1. PdNbZr₂ (space group P4/mmm, tetragonal): PBEsol energy of formation -0.4 eV per atom